First-principles data

When barium metaphosphate [C2/c, #15] (in the unit cell of BaAs2O6) is calculated with DFT-PBEsol, the hole mass (harmonic mean over directions) is 2.741 m_e.

We ran DFT-PBEsol on ordered In0.4Ga0.6P [Cm, #8] (under uniaxial strain of +2.4% in the [010] direction, other dimensions fixed) and found that its hole mass (harmonic mean over directions) is 0.182 m_e, its energy relative to the unstrained cell is 5.121 meV/atom and its uniaxial stress, positive in tension is 3.156 GPa.

We ran rSCAN on Cu2CdSiSe4 [I-42m, #121] and found that its hole mass (harmonic mean over directions) is 0.322 m_e.

When ordered AgCl0.5I0.5 [P3m1, #156] is calculated with DFT (LDA), the hole mass (harmonic mean over directions) is 0.472 m_e.

When GeHBr3 [P63, #173] is calculated with GLLB-SC, the hole mass (harmonic mean over directions) is 2.405 m_e.

We ran DFT (r2SCAN) on Cu2GaAlO4 [P-3m1, #164] (biaxially strained by +1.6% in the (0001) plane) (remark: doubtful: two programs disagree under PBEsol) and found that its hole mass (harmonic mean over directions) is 3.852 m_e.

When BZO [P21/m, #11] is calculated with DFT (r2SCAN) (remark: doubtful), the hole mass (harmonic mean over directions) is 3.892 m_e.

We ran DFT-PBEsol on y-YDS (biaxially strained by -1% in the (001) plane) (remark: doubtful) and found that its hole mass (harmonic mean over directions) is 4.211 m_e.

When InGa4AlP6 [Pmm2, #25] (+1% strain applied along the [001] axis) is calculated with DFT (r2SCAN), the hole mass (harmonic mean over directions) is 0.257 m_e, the energy relative to the unstrained cell is 0.569 meV/atom and the uniaxial stress, positive in tension is 0.993 GPa.

We ran DFT-PBEsol on Mg2RuH6 [Fm-3m, #225] (-1% strain applied along the [111] axis) (remark: doubtful: two programs disagree under PBEsol) and found that its hole mass (harmonic mean over directions) is 8.338 m_e.

We ran DFT (r2SCAN) on Na2CdBr4 [Cmmm] (-1.5% uniaxial strain along [001]) (remark: doubtful) and found that its hole mass (harmonic mean over directions) is 1.741 m_e.

We ran r2SCAN+rVV10 on InAl3STe5 [Cm, #8] and found that its hole mass (harmonic mean over directions) is 0.495 m_e.

When distrontium diborate [Immm, #71] is calculated with DFT-PBEsol, the hole mass (harmonic mean over directions) is 1.664 m_e.

When C2N2Te [Cmce, #64] is calculated with rVV10, the hole mass (harmonic mean over directions) is 1.036 m_e.

We ran rev-vdW-DF2 on ordered Hf0.8Zr0.2S2 [C2/m, #12] and found that its hole mass (harmonic mean over directions) is 0.708 m_e.

We ran DFT-PBEsol on SnGe3Si6 [I-4m2] (remark: doubtful: the gap is so narrow that the bands may be inverted) and found that its hole mass (harmonic mean over directions) is 0.146 m_e.